DFT results

PBE predicts that a Fe dopant on a Co site in CoNiCu in P3m1, no. 156 (25% Fe-doped) has a D(E) averaged from about 0.4 eV below to about 0.4 eV above E_F of 1.002 states/eV per atom, a spin polarization around the Fermi energy of -62.30 %, a total spin moment m_s of the cell of 9.884 μ_B and a highest spin moment of any atom of 2.722 μ_B.
PBEsol predicts that a sheet of Hf₂ZrSe₄S₂ (remark: doubtful: the cell and its end members may not have kept one structure) has a mixing energy relative to isostructural Hf₂ZrSe₆ and Hf₂ZrS₆ sheets of -0.576 meV atom⁻¹.
RPBE gives the (110) surface of CaHfIrZn in F-43m (9.4 Å film) a D(E) averaged from about 0.2 eV below to about 0.2 eV above E_F of 0.898 states/eV per atom.
PET-OMAD-S (machine-learned potential) predicts that In3Sn2 in C2/m (remark: doubtful: it relaxed to a cell whose proportions differ from the given one's by over 8%) has a formation energy from the elements of 0.00 eV atom⁻¹.
PBEsol gives CuFeTi2O6 in R3 a theoretical highest occupied to lowest unoccupied eigenvalue gap of 0.158 eV.
rSCAN predicts that TiNi3-type ThPd₃ has a D(E) averaged from about 0.4 eV below to about 0.4 eV above E_F of 0.211 states/eV per atom.
PBE predicts that a Bi dopant on a Ta site (3-fold site) in Ta₃CN₂ in Amm2, no. 38 (16.7% Bi-doped) has an a of 2.901 Å, a unit-cell parameter b of 9.523 Å, a c-axis lattice parameter of 5.409 Å, an average distance from the dopant site to its 3 nearest neighbors of 2.466 Å and a change in cell volume per atom of 5.622 %.
LDA predicts that a Sb dopant on a Ta site in ZrTaTe₄ in P3̄m1, no. 164 (on 1 of 4 sublattice sites) has a D(E) averaged from about 0.4 eV below to about 0.4 eV above E_F of 0.404 states/eV per atom.
PBE predicts that a neutral vacancy on the Re sublattice in ordered NaReAs₀.₅P₀.₅ in P4mm, no. 99 (+3% biaxial strain in the (001) plane, 24-atom supercell) has a D(E) averaged from about 0.4 eV below to about 0.4 eV above E_F of 0.543 states/eV per atom.
LDA gives a sheet of B₂CTe in R3m, no. 160 (4-layer) a D(E) averaged from about 0.2 eV below to about 0.2 eV above E_F of 0.224 states/eV per atom.
PBEsol gives InBSb₂(112̄0) in P3m1, no. 156 (4.0-Å-thick slab) a nearest-neighbor distance averaged over all atoms of 2.349 Å, a distance between the top and bottom atomic planes of the slab of 3.069 Å and a minimum atomic pair distance r_min of 2.199 Å.
PBE gives monoclinic Nb₆C₅(110) (4.5-Å-thick slab) a surface energy per unit area of 2.76 J/m^2.